Computed values

Hf2CrCN2 [No. 156], Pb atom occupying a Hf lattice site (next to 3 C and 3 N), 12.5% Pb by GGA-PBEsol -> a-axis lattice constant 3.197 Å, c-axis lattice parameter 7.516 Å, mean distance between the dopant and its 6 nearest neighbours 2.429 Å, ΔV_atom/V_atom 3.855 %
cobalt monogermanide [No. 221], (1 1 0)-oriented surface, 8.2 Å film by GGA-PBEsol -> workfunction 4.69 eV
InN [F-43m], (110) surface, 7.1 Å film by GGA-PBE -> calculated bandgap 0.61 eV; vs lab value: bulk InN (zincblende, F-43m): band gap 0.61 eV (direct)
tsumoite (bismuth monotelluride), I atom occupying a Te lattice site (site 3 of 3), 1 in 18 by r²SCAN -> calculated highest occupied to lowest unoccupied eigenvalue gap 0.000 eV
ordered Hg0.5Zn0.5S [No. 156] by Stillinger-Weber (force field) -> elastic stiffness coefficient c44 22.89 GPa
wurtzite magnesium telluride [No. 186], (11-20)-oriented surface, 6.9 Å film by r2SCAN+D4 -> IP 6.05 eV
trigonal tellurium [No. 152], (0001)-oriented surface, 11.9 Å film by r2SCAN+rVV10 -> CBM depth below vacuum 5.00 eV; vs lab value: Te (hexagonal, P3121): electron affinity 4.44 eV
CdCsIBr2 [No. 123] by HSE (remark: doubtful: it includes the strain energy of another functional's geometry) -> ΔH_mix relative to CsCdBr3 (Pm-3m) and CsCdI3 (Pm-3m) 8.568 meV/atom
VTa [No. 11], (1 0 0)-oriented surface, 11.0 Å film by GGA-PBE -> specific surface energy 2.58 J/m^2
orthorhombic tridymite (silicon dioxide) [No. 20], (1 1 0)-oriented surface, 13.1 Å film by DFT-LDA -> IP 6.71 eV; vs lab value: SiO2 (amorphous): ionisation energy 9.4 eV
tantalum disilicide [No. 151], neutral vacant Ta site, 27-atom cell by GGA-PBEsol -> electronic density of states near the Fermi level (within about 0.4 eV) 0.291 states/eV per atom
CrB-type NiZr, (0 1 0)-oriented surface, 20.0 Å film by GGA-PBE -> calculated bandgap 0.00 eV; vs lab value: bulk NiZr (CrB type, Cmcm): band gap 0 eV (a metal, no gap)